Compound  System  Functional  Remark  Result
bct In  (101) single crystal, in-plane transport perpendicular to [010], fully diffuse surface scattering (p = 0)  r2SCAN + a Boltzmann size-effect model  not checked against measurements  295 K resistivity of a square nanowire, 5 nm × 5 nm cross-section 24.2 uOhm cm; 295 K resistivity of a square nanowire, 10 nm × 10 nm cross-section 16.9 uOhm cm; 295 K resistivity of a square nanowire, 20 nm × 20 nm cross-section 13.2 uOhm cm
reaction AlCpCl* → AlCl* + (Cp)* on Al-terminated γ-TiAl(110)  -  harmonic transition-state theory on RPBE//rev-vdW-DF2  the saddle has no imaginary mode on a rigid slab  log10 of the forward rate constant in s⁻¹ at 200 °C 8.3; log10 of the forward rate constant in s⁻¹ at 300 °C 9.1; log10 of the forward rate constant in s⁻¹ at 400 °C 9.6; log10 of the reverse rate constant in s⁻¹ at 300 °C, per site at unit coverages 9.6